Simulation summary

Calculations on substitutional vanadium on the Si site in 4H-SiC (2a (0, 0, 0)) with DD-RSH-CAM (remark: this method failed its lab check on such levels) yield a (0/+1) donor level above the valence band of 0.97 eV, a (0/+1) donor level below the conduction band of 2.39 eV, a (−1/0) acceptor level above the valence band of 1.80 eV and a (−1/0) acceptor level below the conduction band of 1.56 eV. Measurements on SiC (4H, P63mc) find a defect level above the valence band of 1.4 eV (for V, donor), a defect level below the conduction band of 1.6 eV (single crystal, for V, donor, substitutional V, thermal activation energy, temperature-dependent Hall effect), a defect level below the conduction band of 0.8 eV (single crystal, for V, acceptor, substitutional on Si site, temperature-dependent resistivity) and a defect level below the conduction band of 0.81 eV (single crystal, for V, acceptor, first of two levels listed).